Simulation summary

| Crystal | Space group | System | Functional | Largest host-atom relaxation distance [Å] |
|---|---|---|---|---|
| Mo12IrNiAl2 | #25 | neutral interstitial nitrogen (N_i), supercell of 32 atoms | r²SCAN | 0.345 |
| BaRhBiO$_{6}$ | P312, No. 149 | neutral O self-interstitial, 27-atom simulation cell | r²SCAN | 0.657 |
| MgV2O6 | C2/m | neutral O interstitial, 27-atom cell | r²SCAN | 0.825 |
| YZrZn | Cmcm, No. 63 | neutral Ar interstitial defect, 36-atom simulation cell | r²SCAN | 0.511 |
| HfPdSi | Pnma, No. 62 | neutral Al interstitial defect, 24-atom simulation cell | r²SCAN | 1.172 |
| EuGe2-type barium silicide | - | neutral C interstitial defect, 27-atom simulation cell | r²SCAN | 0.358 |
| K$_{4}$ThO$_{4}$ | C2/m, No. 12 | neutral O self-interstitial, 27-atom simulation cell | r²SCAN | 0.155 |
| Nb$_{2}$V$_{2}$CN$_{3}$ | P3m1, No. 156 | neutral N self-interstitial, 32-atom simulation cell | r²SCAN | 0.631 |
| Si$_{6}$C$_{5}$Ge | P-4m2, No. 115 | neutral Si vacancy (site 1 of 3), 48-atom simulation cell | GGA-PBEsol | 1.933 |
| TiMo$_{3}$C$_{2}$N$_{2}$ | P3m1, No. 156 | neutral H interstitial defect, 32-atom simulation cell | r²SCAN | 0.089 |
| anti-K2NiF4-type Ca$_{4}$Bi$_{2}$O | - | neutral Ca vacancy (14-fold site), 35-atom simulation cell | r²SCAN | 0.195 |
| Sc$_{2}$VPt$_{9}$ | P4/mmm, No. 123 | neutral C interstitial defect, 24-atom simulation cell | GGA-PBEsol | 0.165 |
| Sr$_{2}$ZnAsBi | Cmc2$_{1}$, No. 36 | neutral Bi vacancy, 30-atom simulation cell | r²SCAN | 0.374 |
| NbTi$_{5}$Si$_{6}$ | Immm, No. 71 | neutral N interstitial defect, 24-atom simulation cell | r²SCAN | 0.449 |
| Fe$_{6}$PdNi$_{5}$ | Cmmm, No. 65 | neutral O interstitial defect, 36-atom simulation cell | r²SCAN | 0.255 |
| Fe4RhPt | F-43m | neutral O interstitial, 24-atom cell | r²SCAN | 0.412 |
| Y$_{6}$IrO$_{12}$ | R-3, No. 148 | neutral O self-interstitial, 38-atom simulation cell | HSE | 0.305 |
| rock-salt GaP | Fm-3m | neutral Li interstitial, 32-atom cell | r²SCAN | 0.272 |
| ordered NbAs$_{0.125}$P$_{0.875}$ | Amm2, No. 38 | neutral Nb self-interstitial, 32-atom simulation cell | r²SCAN | 1.997 |
| SnSiO4 | Cmmm | neutral F interstitial, 24-atom cell | r²SCAN | 0.923 |
| Zr$_{4}$PtSi | P4/mcc, No. 124 | neutral Pt self-interstitial, 24-atom simulation cell | r²SCAN | 0.666 |
| In$_{6}$GaBi | P4/mmm, No. 123 | neutral Ga self-interstitial, 32-atom simulation cell | r²SCAN | 1.293 |
| LaCoN$_{3}$ | C2/m, No. 12 | neutral F interstitial defect, 30-atom simulation cell | r²SCAN | 0.215 |
| FeB-type HfSi | Pnma | neutral Si interstitial, 32-atom cell | r²SCAN | 0.316 |